amorphous In2O3, O atom (bonded to 3 In at 2.02 to 2.16 Å), defect-free, quenched sample 1 by r2SCAN with semicore states (remark: such values missed their lab check; a learned potential made the glass) => quadrupole coupling C_Q of ¹⁷O 4.57 MHz
amorphous oxide with a metal composition of In:Ga:Zn = 2:2:1, O atom (bonded to 3 In and 1 Ga; 2.99 Å from the defect) at interstitial H (charge +1; as a hydroxyl; nearest metals Ga at 2.3 Å, Ga at 2.5 Å, Ga at 2.5 Å, In at 2.6 Å and Zn at 3.0 Å) by LAK on r2SCAN geometries (remark: such values missed their lab check; a learned potential made the glass) => quadrupole coupling C_Q of ¹⁷O -3.43 MHz